Simulation summary

We ran DFT-r2SCAN on the recoil ejection of SiCl from the surface of OH/H-terminated Si(100)-(2×1) (one of each per dimer, all OH on the same side of the row) after replacement of 0.8 OH per nm² by Cl (recoil group: whole SiCl, direction: outward normal, Si-Si bonds to surface: 3, depth of group's Si below highest atom: 2.10 Å, cell: 1.18 nm², temperature: 0 K) and found that its mean length of its Si-Si bonds to the surface (before the kick) is 2.38 Å, its Si-Cl bond length within the group (before the kick) is 2.09 Å and its total Bader charge of the group (before the kick) is -0.13 e.